DFT results

* ZrN in Fm3̄m, vacancy-assisted Rh migration, N-site species + V_N pair, chemical-potential range cut off by elemental precipitation or spontaneous vacancies, stability against other compounds not imposed: optB86b-vdW on r2SCAN geometries (remark: the same calculation in r2SCAN missed its lab check; diffusion in real samples may be far faster) activation energy of diffusion with equilibrium vacancies, Zr-rich 3.30 eV, activation energy of diffusion with equilibrium vacancies, N-rich 6.12 eV
* TiSi2 in Cmcm, Re migration by the vacancy mechanism, on Ti's site, paired with a vacancy of Ti, axes a < c < b, rich limits set by the pure elements or spontaneous vacancies, ignoring other compounds: DFT (r2SCAN) (remark: this method missed its lab check; an upper bound; diffusion in real samples may be far faster) activation energy of diffusion with equilibrium vacancies, Ti-rich 7.26 eV, activation energy of diffusion with equilibrium vacancies, Si-rich 5.85 eV
* Ti₅Si₃ in P6₃/mcm, vacancy-assisted Ge migration, from Ge_Ti plus V_Ti, ground-state pair has Ge moved to the Si sublattice, rich-limit chemical potentials from the elements or vanishing vacancy formation energy, competing compounds neglected: optB86b-vdW on r2SCAN geometries (remark: the same calculation in r2SCAN missed its lab check; an upper bound; diffusion in real samples may be far faster) activation energy of diffusion with equilibrium vacancies, Ti-rich 4.85 eV, activation energy of diffusion with equilibrium vacancies, Si-rich 3.61 eV
* ScAl in Pm3̄m, vacancy-assisted Ta migration, Al-site species + V_Al pair, chemical-potential range cut off by elemental precipitation or spontaneous vacancies, stability against other compounds not imposed: DFT (r2SCAN) (remark: this method missed its lab check; the whole cell distorts, so it may depend on the cell's size; an upper bound; diffusion in real samples may be far faster) activation energy of diffusion with equilibrium vacancies, Sc-rich 3.50 eV, activation energy of diffusion with equilibrium vacancies, Al-rich 4.49 eV
* TiC in Fm3̄m, vacancy-assisted Y migration, Ti-site species + V_Ti pair, chemical-potential range cut off by elemental precipitation or spontaneous vacancies, stability against other compounds not imposed: PBEsol on r2SCAN geometries (remark: the same calculation in r2SCAN missed its lab check; an upper bound; a lower path may be missing; diffusion in real samples may be far faster) activation energy of diffusion with equilibrium vacancies, Ti-rich 9.24 eV, activation energy of diffusion with equilibrium vacancies, C-rich 8.57 eV
* MoC in P-6m2, In migration by the vacancy mechanism, on C's site, paired with a vacancy of C, rich limits set by the pure elements or spontaneous vacancies, ignoring other compounds: RPBE on r2SCAN geometries (remark: the same calculation in r2SCAN missed its lab check; an upper bound; diffusion in real samples may be far faster) activation energy of diffusion with equilibrium vacancies, Mo-rich 3.45 eV, activation energy of diffusion with equilibrium vacancies, C-rich 3.82 eV
* Re in P6₃/mmc, vacancy-assisted Hf migration, substitutional on the Re site, paired with V_Re: PBEsol on r2SCAN geometries (remark: the same calculation in r2SCAN missed its lab check on differences between solutes) Q with thermal equilibrium vacancies 4.72 eV, activation energy of diffusion at a fixed vacancy concentration 1.22 eV
* Ni₂Al₃ in P3̄m1, vacancy-assisted Pd migration, Al-site species + V_Al pair, chemical-potential range cut off by elemental precipitation or spontaneous vacancies, stability against other compounds not imposed: PBEsol on r2SCAN geometries (remark: the same calculation in r2SCAN missed its lab check; diffusion in real samples may be far faster) activation energy of diffusion with equilibrium vacancies, Ni-rich 3.01 eV, activation energy of diffusion with equilibrium vacancies, Al-rich 4.05 eV
* Ta in Im3̄m, vacancy-assisted Ga migration, substitutional on the Ta site, paired with V_Ta: DFT (r2SCAN) (remark: this method missed its lab check on differences between solutes) Q with thermal equilibrium vacancies 3.67 eV, activation energy of diffusion at a fixed vacancy concentration 0.50 eV
* MoSi₂ in I4/mmm, vacancy-assisted Nb migration, Mo-site species + V_Mo pair, chemical-potential range cut off by elemental precipitation or spontaneous vacancies, stability against other compounds not imposed: PBEsol on r2SCAN geometries (remark: the same calculation in r2SCAN missed its lab check; may not be converged with the cell's size; a structure wasn't relaxed in its final electronic state; an upper bound; diffusion in real samples may be far faster) activation energy of diffusion with equilibrium vacancies, Mo-rich 10.05 eV, activation energy of diffusion with equilibrium vacancies, Si-rich 8.24 eV
* Pd2Si in P-62m, Na migration by the vacancy mechanism, on Pd's site, paired with a vacancy of Pd, rich limits set by the pure elements or spontaneous vacancies, ignoring other compounds: PBEsol on r2SCAN geometries (remark: the same calculation in r2SCAN missed its lab check; diffusion in real samples may be far faster) activation energy of diffusion with equilibrium vacancies, Pd-rich 2.96 eV, activation energy of diffusion with equilibrium vacancies, Si-rich 1.81 eV
* RhAl in Pm3̄m, vacancy-assisted Y migration, Al-site species + V_Al pair, chemical-potential range cut off by elemental precipitation or spontaneous vacancies, stability against other compounds not imposed: RPBE on r2SCAN geometries (remark: the same calculation in r2SCAN missed its lab check; an upper bound; diffusion in real samples may be far faster) activation energy of diffusion with equilibrium vacancies, Rh-rich 1.70 eV, activation energy of diffusion with equilibrium vacancies, Al-rich 3.28 eV
* Ti2AlN in P63/mmc, Nb migration by the vacancy mechanism, on Al's site, paired with a vacancy of Al: DFT (r2SCAN) (remark: this method missed its lab check; diffusion in real samples may be far faster) activation energy of diffusion with equilibrium vacancies, referenced to bulk Al 4.21 eV
* NbC in Fm3̄m, vacancy-assisted Sn migration, Nb-site species + V_Nb pair, chemical-potential range cut off by elemental precipitation or spontaneous vacancies, stability against other compounds not imposed: DFT (r2SCAN) (remark: this method missed its lab check; an upper bound; diffusion in real samples may be far faster) activation energy of diffusion with equilibrium vacancies, Nb-rich 7.77 eV, activation energy of diffusion with equilibrium vacancies, C-rich 7.71 eV